HSE06 hybrid DFT predicts that a substitutional niobium impurity at the tantalum site in TiTaCo2Al4 intermetallic (space group Pmm2, No. 25) (1 in 4) has a substitution energy of -0.2 eV.
HSE06 hybrid DFT gives a substitutional antimony impurity at the tin site (site 2 of 2) in strontium tin oxide (Sr9Sn3O2) (space group P-3m1, No. 164) (1 in 6) (remark: doubtful: it includes the strain energy of another functional's geometry) a substitution energy of -0.3 eV.
PET-OMAD-S (machine-learned potential) predicts that Zn substituting for Al (site 1 of 2) in Sc9Al3O2 (space group P-3m1) (1 in 6) has a substitution energy of 0.4 eV.
r2SCAN+D3(BJ) predicts that a substitutional iodine impurity at the selenium site in vanadium selenide (V2Se) (space group P4/nmm, No. 129) (1 in 8) has a substitution energy of 1.7 eV.